Computed values

ωB97M-V//ωB97X-D3(BJ) predicts that gaseous B(OH2) (name: aquaboron) has a B 2s character of the excess-electron orbital in the fragmented anion of 62 %, a B 2p character of the excess-electron orbital in the fragmented anion of 25 %, an O 2p character of the excess-electron orbital in the fragmented anion of 5 %, an excess-electron orbital weight outside the occupied shells of the isolated atoms (dissociated anion) of 8 % and a square root of the mean-square radius of the fragmented anion's excess-electron orbital of 1.4 Å.
ωB97M-V//ωB97X-D3(BJ) gives gaseous BCl(OH) (name: chloro(hydroxo)boron) a B 2s character of the excess-electron orbital in the fragmented anion of 60 %, a B 2p character of the excess-electron orbital in the fragmented anion of 24 %, a Cl 3p character of the excess-electron orbital in the fragmented anion of 7 %, an excess-electron orbital weight outside the occupied shells of the isolated atoms (dissociated anion) of 5 % and a square root of the mean-square radius of the fragmented anion's excess-electron orbital of 1.7 Å.